PBEsol+SOC run on As2EuMg2 (P-3m1, No. 164), -1% biaxial strain in the (0001) plane finished: DOS near EF (about ±0.2 eV) = 1.013 states/eV per atom, maximum atom-resolved spin moment = 6.535 μB, maximum absolute local orbital moment = 0.300 μB